With RPBE, we obtain for ordered Ge-for-Si substitution (1 per 2 Si sites) in Si (space group No. 227) (cell formula SiGe, SG F-43m, charge 0, shear plane (111), shear direction [11-2], other σij = 0) a τ_true at shear strain γ = 1.4% of 0.66 GPa, a τ_true at shear strain γ = 3.5% of 1.60 GPa, a τ_true at shear strain γ = 7% of 3.03 GPa, a τ_true at shear strain γ = 10.5% of 4.25 GPa, a τ_true at shear strain γ = 14% of 5.17 GPa and a τ_true at shear strain γ = 17.5% of 5.82 GPa.
With r²SCAN, we obtain for ordered B-for-Al substitution (1 per 6 Al sites) in AlN (space group No. 186) (wurtzite-type, uncharged Al5BN6 cell in space group P31m, under pure shear stress along [-12-10] on (10-10), remaining stresses relaxed) a τ_true at shear strain γ = 19.2% of 20.5 GPa and a τ_true at shear strain γ = 20.1% of 20.5 GPa.